DFT results

Calculations on the surface reaction CHCHCHCHC_ads → CCHCHCHC_ads + H_ads on single-crystal Ru(10-11) with rev-vdW-DF2 (remark: not checked against measurements) yield a ΔrE for separately adsorbed species of -0.31 eV.
Calculations on the (CH3)3CNH2 + O → (CH3)3CNH + OH reaction with all species adsorbed on Mo(110) with r²SCAN+rVV10//rev-vdW-DF2 (remark: not checked against measurements) yield a ΔrE for separately adsorbed species of 0.20 eV.